Compound  Case  Theory  Remark  Theoretical centre of gravity of the lowest majority-spin impurity band in the gap above the valence-band edge [eV]  Theoretical EIB,bottom − EV for the lowest majority-spin impurity band in the gap [eV]  Theoretical lowest spin-majority gap impurity band, upper edge above the VBM [eV]  Electron occupancy of the lowest spin-up (majority) impurity band in the gap [%]  Mo weight of the lowest majority-spin impurity band in the band gap [%]  Share on Mo's neighbours of the lowest majority-spin impurity band in the gap [%]
Mo_Ge-doped rutile-type GeO2 (P42/mnm) at 2.08% Ge-site occupancy (7.5×10^20 cm^-3)  periodic array of neutral dopants, at the undoped r2SCAN lattice, no spin-orbit coupling  LAK on r2SCAN geometries  not checked against measurements  0.89  0.89  0.90  100  80  7